Calculated properties

formula & system & theory & remark & result \\
\hline
pristine TiN(100) surface & reaction SiMe3(NHSiMe3) → SiMe3* + NHSiMe3* (dissociative adsorption), A = 1.16 nm² per surface cell & r²SCAN+rVV10 & crowded by its periodic images; its electronic state is in doubt & TS bond length of the Si–N bond that is cleaved 2.59 Å; lower bound on the TS imaginary frequency 35 cm^-1 \\
H-precovered GaN(000$\bar{1}$) & reaction SiH2(g) + H* → SiH3* (insertion in a surface bond) at a surface N atom, θ(H) = 3/4, in-plane cell area 1.05 nm² & r²SCAN+rVV10 & - & d(Si–N) at the TS (bond formed) 2.08 Å; d(Si–H) at the TS (bond formed) 1.58 Å; TS bond length of the N–H bond that is cleaved 1.32 Å; lower bound on the TS imaginary frequency 1245 cm^-1 \\